{"compound": "SrO2", "space_group": "Cmcm, no. 63", "system": "point defect La_Sr, sublattice concentration 1/12", "method": "WC", "theoretical energy of the lowest unoccupied state relative to the highest occupied state [eV]": 1.020}
{"compound": "BaSrPt", "space_group": "F-43m", "system": "Pd substituting for Pt, 1 in 8", "method": "rev-vdW-DF2", "theoretical energy of the lowest unoccupied state relative to the highest occupied state [eV]": 0.000}
{"compound": "stannite Cu2HgSnTe4", "system": "point defect Mn_Sn, sublattice concentration 1/4", "method": "HSEsol", "remark": "doubtful: the moment doesn't fit the electron count, so bands are partly filled on this k-mesh", "theoretical energy of the lowest unoccupied state relative to the highest occupied state [eV]": 0.000, "total magnetization of the cell [μ_B]": 3.75, "highest spin magnetic moment among all atomic sites [μ_B]": 4.361}
{"compound": "CdAs2", "space_group": "I4122, no. 98", "system": "point defect Ta_Cd, sublattice concentration 1/8", "method": "DFT (LDA)", "theoretical energy of the lowest unoccupied state relative to the highest occupied state [eV]": 0.000}
{"compound": "In5Ga2AsSb6", "space_group": "Cm", "method": "DFT-HSE06", "theoretical energy of the lowest unoccupied state relative to the highest occupied state [eV]": 0.022}
{"compound": "1T-SnSe2", "system": "vanadium dopant on a tin site, doped with 25% vanadium", "method": "HSE06+D3(BJ)", "remark": "doubtful: the moment doesn't fit the electron count, so bands are partly filled on this k-mesh", "theoretical energy of the lowest unoccupied state relative to the highest occupied state [eV]": 0.000, "total magnetization of the cell [μ_B]": 1.808, "highest spin magnetic moment among all atomic sites [μ_B]": 1.869}
{"compound": "Tl5Te2Br", "space_group": "I4/mcm", "system": "neutral Tl vacancy (12-fold site), 32-atom cell", "method": "DFT-PBEsol", "theoretical energy of the lowest unoccupied state relative to the highest occupied state [eV]": 0.000, "theoretical largest Eg near the Fermi energy [eV]": 0.264}
{"compound": "In2Ga4As5Sb", "space_group": "C2, no. 5", "system": "point defect V_Ga⁰ (next to 3 As and 1 Sb), cell size N_atoms = 24", "method": "r2SCAN+D3(BJ)", "theoretical energy of the lowest unoccupied state relative to the highest occupied state [eV]": 0.000}
{"compound": "Ca3InN3", "space_group": "Cmcm", "system": "neutral Ca vacancy (site 2 of 2), 28-atom cell", "method": "DFT-HSE06", "theoretical energy of the lowest unoccupied state relative to the highest occupied state [eV]": 0.000, "total magnetization of the cell [μ_B]": 2, "highest spin magnetic moment among all atomic sites [μ_B]": 0.421}
{"compound": "Sn2Ge5Si", "space_group": "Pmm2, no. 25", "system": "point defect V_Ge⁰ (site 3 of 5), cell size N_atoms = 32", "method": "DFT-PBEsol", "theoretical energy of the lowest unoccupied state relative to the highest occupied state [eV]": 0.000}
{"compound": "Be2Hg5Te7", "space_group": "Cm, no. 8", "method": "DFT-r2SCAN", "theoretical energy of the lowest unoccupied state relative to the highest occupied state [eV]": 0.000}
{"compound": "Mo2CrS2Se4", "space_group": "P3m1, no. 156", "method": "OFR2", "remark": "not the ground state; doubtful", "theoretical energy of the lowest unoccupied state relative to the highest occupied state [eV]": 0.000}
{"compound": "HfSn2Pt2S10", "space_group": "P3m1", "method": "vdW-DF3-opt2", "theoretical energy of the lowest unoccupied state relative to the highest occupied state [eV]": 0.114}
{"compound": "YCuSe2", "space_group": "P21/c", "system": "Zr substituting for Y, 1 in 8", "method": "HISS", "theoretical energy of the lowest unoccupied state relative to the highest occupied state [eV]": 1.389, "total magnetization of the cell [μ_B]": 1, "highest spin magnetic moment among all atomic sites [μ_B]": 0.702}
{"compound": "Zn2Cr3GaSe8", "space_group": "R-3m, no. 166", "system": "point defect V_Se⁰ (next to 2 Cr, 1 Ga and 1 Zn), cell size N_atoms = 28", "method": "DFT (LDA)", "remark": "not the ground state; doubtful: the moment doesn't fit the electron count, so bands are partly filled on this k-mesh", "theoretical energy of the lowest unoccupied state relative to the highest occupied state [eV]": 0.000}
{"compound": "graţianite (MnBi2S4)", "system": "point defect V_Bi⁰ (7-fold site), cell size N_atoms = 28", "method": "DFT (LDA)", "remark": "not the ground state", "theoretical energy of the lowest unoccupied state relative to the highest occupied state [eV]": 0.000}